Simulation summary

| Crystal | Space group | Functional | Remark | Magnetic moment [μB/atom] |
|---|---|---|---|---|
| Li<sub>7</sub>Mn<sub>2</sub>O<sub>6</sub>F<sub>3</sub> | C2/m | r2SCAN+U | the magnetic order is undecided | 0.00 |
| TlRaLaBr<sub>6</sub> | P-6 | r2SCAN+rVV10 | - | 0.00 |
| SiHBr | Pmmn | r2SCAN+D4 | - | 0.00 |
| LaScAl | P6<sub>3</sub>/mmc | DFT (PBE) | - | 0.00 |
| ZnSe<sub>2</sub>O<sub>4</sub> | C2 | r2SCAN+rVV10 | - | 0.00 |
| Hf2CBi | P63/mmc | DFT (r2SCAN) | - | 0.00 |
| Li<sub>4</sub>ScTaN<sub>4</sub> | P2/m | DFT (r2SCAN) | - | 0.00 |
| CsSbP<sub>2</sub>S<sub>6</sub> | P2<sub>1</sub> | DFT (r2SCAN) | - | 0.00 |